According to vdW-DF-cx, HfSiC$_{2}$ in P6$_{3}$mc has an effective mass of electrons of 0.50 m_e. According to r2SCAN+rVV10, Hf2Zr2SnS10 in P-3m1 (+0.75% biaxial strain in the (0001) plane) has an effective mass of electrons of 0.66 m_e. At the PBE+D3(BJ) level, CuSbCl$_{4}$ in C2/m shows an effective mass of electrons of 0.71 m_e. At the AM05 level, CSi$_{2}$O$_{6}$ in C2 shows an effective mass of electrons of 0.62 m_e. According to DFT (PBEsol), TiZr$_{2}$HfO$_{8}$ in Cmm2 (-4.5% equibiaxial strain in (001), other strain components zero) (remark: doubtful) has an effective mass of electrons of 1.20 m_e. According to DFT (PBE), cubic double perovskite AlSr$_{2}$SbO$_{6}$ has an effective mass of electrons of 0.28 m_e. According to DFT-LDA, HgZnS2 in P3m1 has an effective mass of electrons of 0.06 m_e. At the DFT-LDA level, SnTiCaSrO$_{6}$ in I$\bar{4}$ (-1.5% equibiaxial strain in (100), other strain components zero) (remark: doubtful) shows an effective mass of electrons of 0.69 m_e. At the RPBE level, AlBiSc$_{2}$O$_{6}$ in R3 (same cell size and shape as Sc$_{2}$InAlO$_{6}$) shows an effective mass of electrons of 0.84 m_e. At the GLLB-SC level, GeSiN$_{2}$O in P2$_{1}$ (-3% (100) biaxial strain) shows an effective mass of electrons of 0.45 m_e. According to optB86b-vdW, Al$_{3}$P$_{2}$As in Cm (remark: doubtful) has an effective mass of electrons of 0.32 m_e. According to r2SCAN+D4, Ag$_{2}$TeO$_{3}$ in C2/m has an effective mass of electrons of 0.94 m_e. At the DFT (PBEsol) level, ZrHfSr$_{2}$O$_{6}$ in C2/m shows an effective mass of electrons of 0.60 m_e. According to DFT-LDA, LiTaO3 in Pm-3m (remark: doubtful) has an effective mass of electrons of 0.40 m_e. When Si3N4 (amorphous) is measured, the electron mass is 0.5 m_e (film, approximate value). At the DFT (PBEsol) level, beta-Si$_{3}$N$_{4}$ (+3.6% [1$\bar{1}$00] uniaxial strain) (remark: doubtful) shows an effective mass of electrons of 0.67 m_e. According to DFT-LDA, Cd2Zn3S3Se2 in R3m has an effective mass of electrons of 0.10 m_e.